We ran DFT (r2SCAN) on Ni5Pd3 in P4/mmm (remark: the magnetic order is undecided) and found that its largest atomic magnetic moment is 0.89 μ_B, its J_s is 0.53 T, its spin polarization ratio at the Fermi energy (absolute value) is 69 % and its energy gain of the FM state over the most stable alternative spin configuration is 2 meV per magnetic atom.